Simulation summary

We ran HSE on a complex of substitutional Au and Mn in an interstitial position in elemental silicon (M_tot = 3 μ_B at q = +1, M_tot = 4 μ_B at q = 0) (remark: may be a broken-symmetry spin state; such barriers missed their lab check, and real ones can be far lower) and found that its Eb (Marcus), electron capture, q = +1 is 0.88 eV and its Marcus barrier for hole capture in charge state 0 is 0.36 eV.

When heavily doped GaSb (F-43m) with 1.56% substitution of Sb by Si ([Si] = 2.7×10²⁰ cm⁻³) (periodically repeated neutral impurity, at the pure host's r2SCAN+rVV10 lattice constants, SOC not included) is calculated with r²SCAN (remark: not checked against measurements), the calculated intrinsic band gap of the host material is 0.506 eV.

We ran r2SCAN+rVV10 on one Si atom on suspended h-BN monolayer with a four-atom hole around a removed N and its three neighbours, 6 rim dangling bonds each capped by one H (transition-state structure for through-plane transport) and found that its absolute height relative to the sheet midplane is 0.02 angstrom, its QTAIM charge of Si is 0.14 e, its magnetic moment on Si within the projector augmented-wave sphere is 0.00 μB, its minimum Si(guest)–N(sheet) distance is 2.07 angstrom, its maximum displacement magnitude u_max among sheet atoms is 1.13 angstrom and its deformation energy E_def of the sheet is 1.62 eV.

When an added In atom in molybdenum monophosphide (P-6m2) (on a P site, having kicked out the P atom) is calculated with r²SCAN, the q_Bader(In) is 0.17 e, the local magnetic moment on In is 0 μB, the relaxation volume is 26.7 Å^3, the minimum In-P distance is 2.53 angstrom and the minimum In-Mo distance is 2.59 angstrom.